{"compound": "a single Co adatom on Rh(111) under 3% of biaxial compression", "method": "transition-state theory on RPBE with PBEsol's prefactor", "remark": "not checked against measurements; only a scale, as the barrier is under 3 kT", "hopping rate per path in the easiest direction at 250 °C [s⁻¹]": 1.6e+11, "hopping rate per path in the easiest direction at 400 °C [s⁻¹]": 2.9e+11}
{"compound": "individual Cu adatom on Ag(111) at +3% (tensile) in-plane biaxial strain", "method": "transition-state theory on RPBE with r2SCAN+rVV10's prefactor", "remark": "not checked against measurements; only a scale, as the barrier is under 3 kT", "hopping rate per path in the easiest direction at 25 °C [s⁻¹]": 1.3e+11, "hopping rate per path in the easiest direction at 100 °C [s⁻¹]": 2.3e+11, "hopping rate per path in the easiest direction at 250 °C [s⁻¹]": 4.3e+11, "hopping rate per path in the easiest direction at 400 °C [s⁻¹]": 6.2e+11}
{"compound": "single Fe atom adsorbed on Nb(110)", "method": "transition-state theory on r2SCAN+rVV10", "remark": "this method missed its lab check on barriers; functionals disagree on its spin", "hopping rate per path in the easiest direction at 25 °C [s⁻¹]": 2.6e+07, "hopping rate per path in the easiest direction at 100 °C [s⁻¹]": 2.4e+08, "hopping rate per path in the easiest direction at 250 °C [s⁻¹]": 3.1e+09, "hopping rate per path in the easiest direction at 400 °C [s⁻¹]": 1.3e+10}
{"compound": "individual Ti adatom on Ir(111) at +1.5% (tensile) in-plane biaxial strain", "method": "transition-state theory on RPBE with r2SCAN+rVV10's prefactor", "remark": "not checked against measurements", "hopping rate per path in the easiest direction at 25 °C [s⁻¹]": 350000, "hopping rate per path in the easiest direction at 100 °C [s⁻¹]": 8.9e+06, "hopping rate per path in the easiest direction at 250 °C [s⁻¹]": 3.6e+08, "hopping rate per path in the easiest direction at 400 °C [s⁻¹]": 2.8e+09}
{"compound": "a single P adatom on Ti(0001)", "method": "transition-state theory on PBEsol", "remark": "the same calculation in r2SCAN+rVV10 missed its lab check on barriers; the program warned about an electronic state", "hopping rate per path in the easiest direction at 25 °C [s⁻¹]": 1.8e+08, "hopping rate per path in the easiest direction at 100 °C [s⁻¹]": 1.5e+09, "hopping rate per path in the easiest direction at 250 °C [s⁻¹]": 1.7e+10, "hopping rate per path in the easiest direction at 400 °C [s⁻¹]": 6.4e+10}
{"compound": "a single Pd adatom on bare monoclinic ZrO2(-111)", "method": "transition-state theory on rev-vdW-DF2 with r2SCAN+rVV10's prefactor", "remark": "the same calculation in r2SCAN+rVV10 missed its lab check on barriers", "hopping rate per path in the easiest direction at 25 °C [s⁻¹]": 6600, "hopping rate per path in the easiest direction at 100 °C [s⁻¹]": 370000, "hopping rate per path in the easiest direction at 250 °C [s⁻¹]": 3.7e+07, "hopping rate per path in the easiest direction at 400 °C [s⁻¹]": 4.8e+08}
{"compound": "isolated Os atom adsorbed on the basal plane of single-layer 1T-HfS2", "method": "transition-state theory on rev-vdW-DF2", "remark": "the same calculation in r2SCAN+rVV10 missed its lab check on barriers; assumes that the spin changes freely along the path; the prefactor is assumed, and may be tenfold off", "hopping rate per path in the easiest direction at 25 °C [s⁻¹]": 1900, "hopping rate per path in the easiest direction at 100 °C [s⁻¹]": 190000, "hopping rate per path in the easiest direction at 250 °C [s⁻¹]": 4.1e+07, "hopping rate per path in the easiest direction at 400 °C [s⁻¹]": 8.5e+08}
{"compound": "a single Au adatom on Pd(100)", "method": "transition-state theory on PBEsol", "remark": "the same calculation in r2SCAN+rVV10 missed its lab check on barriers", "hopping rate per path in the easiest direction at 25 °C [s⁻¹]": 2.6, "hopping rate per path in the easiest direction at 100 °C [s⁻¹]": 650, "hopping rate per path in the easiest direction at 250 °C [s⁻¹]": 350000, "hopping rate per path in the easiest direction at 400 °C [s⁻¹]": 1.1e+07}
{"compound": "individual W adatom on Al(111) at +3% (tensile) in-plane biaxial strain", "method": "transition-state theory on r2SCAN+rVV10", "remark": "not checked against measurements; functionals disagree on its spin; the prefactor is assumed, and may be tenfold off", "hopping rate per path in the easiest direction at 25 °C [s⁻¹]": 1100, "hopping rate per path in the easiest direction at 100 °C [s⁻¹]": 130000, "hopping rate per path in the easiest direction at 250 °C [s⁻¹]": 3.1e+07, "hopping rate per path in the easiest direction at 400 °C [s⁻¹]": 6.8e+08}
{"compound": "a single Pd adatom on Re(0001)", "method": "transition-state theory on r2SCAN+rVV10", "remark": "this method missed its lab check on barriers", "hopping rate per path in the easiest direction at 25 °C [s⁻¹]": 1.8e+06, "hopping rate per path in the easiest direction at 100 °C [s⁻¹]": 3.2e+07, "hopping rate per path in the easiest direction at 250 °C [s⁻¹]": 8.1e+08, "hopping rate per path in the easiest direction at 400 °C [s⁻¹]": 4.9e+09}
{"compound": "single Sn atom adsorbed on Cu(111)", "method": "transition-state theory on PBEsol with r2SCAN+rVV10's prefactor", "remark": "the same calculation in r2SCAN+rVV10 missed its lab check on barriers; only a scale, as the barrier is under 3 kT", "hopping rate per path in the easiest direction at 25 °C [s⁻¹]": 1.9e+11, "hopping rate per path in the easiest direction at 100 °C [s⁻¹]": 2.7e+11, "hopping rate per path in the easiest direction at 250 °C [s⁻¹]": 4.2e+11, "hopping rate per path in the easiest direction at 400 °C [s⁻¹]": 5.2e+11}
{"compound": "individual W ad-atom on W(110) whose topmost layer has one in four atoms replaced by Au", "method": "transition-state theory on RPBE with r2SCAN+rVV10's prefactor", "remark": "not checked against measurements; the added element's arrangement is assumed", "hopping rate per path in the easiest direction at 25 °C [s⁻¹]": 3.9e-15, "hopping rate per path in the easiest direction at 100 °C [s⁻¹]": 9.6e-10, "hopping rate per path in the easiest direction at 250 °C [s⁻¹]": 0.0013, "hopping rate per path in the easiest direction at 400 °C [s⁻¹]": 3.4}